Calculated properties

According to r²SCAN+rVV10, a germanium substitutional on selenium in rock-salt PbSe (remark: this charge state isn't settled) has a distance from the Ge atom to its nearest neighbour, Se (charge +4) of 2.52 Å, a displacement of the Ge atom from the lattice site (charge +4) of 2.37 Å, a distance from the Ge atom to its nearest neighbour, Pb (charge -2) of 2.87 Å and a displacement of the Ge atom from the lattice site (charge -2) of 0.00 Å.